{"compound": "neptunyl fluoride", "space_group": "R-3m, #166", "system": "[11-20] axis strained uniaxially by +1%", "method": "MACE-MPA-0+D3(BJ) (machine-learned potential)", "volume [Å^3/atom]": 15.5}